Calculated properties

O11Se2Ta2 (R-3m, no. 166) by r2SCAN+rVV10 => effective hole mass parallel to the ab plane 2.5 m0, mh* along c 21 m0
pyrite-type RuS2 (Pa-3, no. 205) by DFT (r2SCAN) => CBM effective mass 0.38 m0
rubidium potassium mercury fluoride (Rb2KHgF5) (Immm, no. 71) by r2SCAN shifted to the HSE06 gap => long-wavelength refractive index 1.49, high-frequency dielectric constant 2.21, index of refraction at 589 nm 1.50, optical birefringence (λ → ∞) 0.028, birefringence at a wavelength of 589 nm 0.032, constringence 49
YAu4Zn6 (P-6m2) by DFT (r2SCAN) => L* 88, CIELAB a* -1, b* (CIELAB color) 3, C* 3
MgCoNiSn intermetallic (F-43m, no. 216) by DFT (r2SCAN) => σ_abs/V for a small spherical nanoparticle in water at λ = 400–700 nm 17 μm²/μm³, σ_abs/V for a small spherical nanoparticle in water at λ = 700–1350 nm 9.6 μm²/μm³
Ca4Zn3FeSi8O24 (P1) by r2SCAN+U => rigidity modulus 56.0 GPa, Young's modulus 145 GPa, Poisson's coefficient ν 0.29, ρ_calc 3.80 g/cm³, K 112 GPa, universal anisotropy index (5G_V/GR + KV/KR − 6) 0.69
KCdUTe3 (P21/m) by r2SCAN+rVV10 => local magnetic moment on U 2.81 μ_B
Cu2HO5V (P212121, no. 19) by r2SCAN+U => Néel temperature 14 K, magnetic transition temperature (MFA) 34 K, TCW -12 K, bandwidth of spin-wave excitations 25 meV, maximum spin-wave velocity 3.7 km s⁻¹, spin-wave velocity along the slowest direction 0.89 km s⁻¹